First-principles data

[transition-state theory on optB88-vdW//r²SCAN+rVV10] clean Cu(111) surface, reaction RuO4 → RuO3* + O* at a full inhibitor layer of butylamine (bound by BuNH2 → C4H10N* + ½ H2; 6.1 per nm²), in-plane cell area 1.48 nm², pressure of the gas 10 Pa (remark: not checked against measurements; from a constrained structure, not a true saddle; the adsorbed precursor is ionized, so this holds only at about one per cell; the rate leaves out the wait in a deeper state, so may be far too fast; the top may be a constrained point on the way into the layer; with estimated vibrations): log10 of the surface reaction rate constant relative to the adsorbed state, k in s⁻¹, T = 250 °C = -4.8
[r²SCAN+rVV10//rev-vdW-DF2] the reaction H2O* + F* → HF* + OH* on Rh(211) (remark: not checked against measurements; the slab's lower magnetic state isn't used): energy of reaction with all species adsorbed separately = 0.22 eV
[rev-vdW-DF2] an adlayer of PF3 on Ru(0001), 1.02 nm² cell: mean adsorption energy (per adsorbate, negative for favorable adsorption) at a surface density of 6.9 nm⁻² = -1.12 eV
[ωB97M-V/SMD//B3LYP-D4] rupture of the Si–O bond of SiF3-OSiH3 (a molecular model of SiO2) by F⁻-assisted water attack in aqueous medium, explicit solvation by 3 further H2O, 1 mol dm⁻³ etchant, by an associative mechanism (remark: this method missed its lab check): gas-phase electronic contribution to the activation free energy at 25 °C = 29.8 kJ/mol, continuum solvation contribution to the Gibbs energy of activation at 25 °C = 46.5 kJ/mol, ΔZPE term of the free-energy barrier ΔG‡ at 25 °C = -11.0 kJ/mol, thermal enthalpy contribution to the Gibbs free energy of activation at 25 °C = 1.7 kJ/mol, −TΔS‡ at 25 °C = -6.7 kJ/mol
[HSE06 hybrid DFT] a-HfO2/a-In3GaZn2O8 stack, Hf atom (bonded to 6 O at 1.98 to 2.22 Å; 5.5 Å into the amorphous HfO2 from the interface) in a stack (remark: one small model of the interface): q_IAO(Hf) in the ground state = 1.54 e
[r²SCAN+rVV10//rev-vdW-DF2] dissociation of adsorbed Ti(NH) into adsorbed Ti and adsorbed NH on the mixed N/Ti-terminated TiN(100) surface (remark: the same calculation in rev-vdW-DF2 missed its lab check): E_TS − E_IS, with the adsorbed reactant as initial state = 2.20 eV
[B2GP-PLYP-D3(BJ)//ωB97X-D3(BJ)] the gas-phase ion-pair formation e⁻ + AuCl(C2H4) → AuCl⁻ + C2H4⁺ + e⁻ (remark: not checked against measurements): thermochemical threshold at 0 K = 10.33 eV
[PBE0-D3(BJ)] gas-phase reaction Ga(hfac) + H2O → Ga(OH) + Hhfac, hfac: hexafluoroacetylacetonato (remark: not checked against measurements): ΔH(298 K) of reaction = 65.1 kJ/mol, reaction entropy at a temperature of 298 K and a pressure of 1 bar = 22 J/(mol K)
[r2SCAN meta-GGA] gallium zinc oxide (amorphous, 1 Ga per 2 Zn), O atom (bonded to 2 Ga and 1 Zn; 1.95 Å from the defect) at interstitial H (charge -1; as a hydroxyl; nearest metals Zn at 2.5 Å, Zn at 2.7 Å, Zn at 2.8 Å, Ga at 2.9 Å and Ga at 3.0 Å) (remark: such values missed their lab check; a learned potential made the glass; it may ionize in a larger cell; metals trap two of the electrons, and in HSE06 such forms are almost never as stable as charge +1): ¹⁷O NMR quadrupolar coupling parameter C_Q = 3.55 MHz, electric-field-gradient (EFG) asymmetry η = 0.22
[LAK] Ti3SiC2 (space group P63/mmc) (remark: not checked against measurements): spin-summed Fermi surface area = 20.6 Å⁻², v_F (Fermi-surface average) = 5.80 ×10⁵ m/s, Fermi-level DOS per atom = 0.356 states/(eV atom)
[ωB97M-V//ωB97X-D3(BJ)] intermediate of the gas-phase reaction HfCpCl3 + HOSiH2OSiH2OH → Hf(OSiH2OSiH2OH)Cl3 + CpH, singlet, whose only reacting bonds are the old Hf-C and the old H-O and the new Hf-O and the new H-C; path: direct proton transfer from the second OH; second reactant: a molecular model of a pair of neighbouring silanols; surface modeled: silica (remark: not checked against measurements): ΔH_298 with respect to the isolated reactants = -81.3 kJ/mol
[r²SCAN+rVV10] reconstructed fluorinated monoclinic HfO2(-111) surface bearing F, after replacement of 3.1 O atoms per nm² with 2 F each, 1.31 nm^2 surface supercell (remark: a rebuilt layer, which a real surface needn't reach): mean net atomic charge (Bader) of added F with 2 Hf neighbours = -0.74 e, d(F-Hf), mean for added F bonded to 2 Hf = 2.088 Å
[HSE06 on r²SCAN geometries] a-InGaZnO (In:Ga:Zn = 1:1:2), Ga atom (bonded to 5 O; 3.00 Å from the defect) at interstitial H (charge +1; as a hydroxyl; nearest metals Zn at 2.6 Å, In at 2.6 Å, In at 2.8 Å, Zn at 2.8 Å and Ga at 3.0 Å) (remark: such values missed their lab check; a learned potential made the glass): quadrupole interaction constant C_Q of the ⁷¹Ga nucleus = -11.0 MHz
[rev-vdW-DF2//r²SCAN+rVV10] bare Si0.5Ge0.5(100), with buckled dimers (p(2×2)), PH3 adsorbed, 1.22 nm² cell (remark: not checked against measurements; one random arrangement of the alloy): molecular ΔE_ads (negative for binding) = -1.05 eV
[PBEsol ΔSCF on r²SCAN geometries] corundum (alumina), Sb_Al, charge 0, atom: O with 3 Al at 1.81 to 1.91 Å, 1 Sb at 2.12 Å and 1 O at 2.32 Å, 2.1 Å from the defect (remark: such values missed their lab check): binding-energy shift of the O 1s photoemission peak from its position in the defect-free material = -0.62 eV
[GGA-PBEsol] zinc blende AlN with Zn on 16.7% of the cation sites and Si on 16.7% of the cation sites, stress-free, one quasi-random Al32Zn8Si8N48 cell (remark: not checked against measurements): relative energy with respect to the wurtzite phase = -3.0 meV per formula unit